DFT results

At the r2SCAN ΔSCF on r2SCAN+rVV10 geometries level, a surface Hf atom (bonded to 6 O, and to F of the adsorbate; 1.2 Å below the adsorbate-free surface's top heavy atom) beside reacted XeF2 (split into Xe (on Hf) and 2 × F (on Hf)) on bare monoclinic HfO2(001) (coverage 0.95 per nm²) (remark: its lab check passed, but had no case like this; the surface is metastable, as it has a lower form; other products may be lower; less sure for a transition metal in a compound) shows a core-level Hf 4f7/2 binding-energy shift (relative to the substrate's own line) of -0.01 eV, an initial-state part of the Hf 4f7/2 shift (relative to the substrate's own line) of -0.21 eV and a final-state (screening) part of the Hf 4f7/2 shift (relative to the substrate's own line) of 0.20 eV.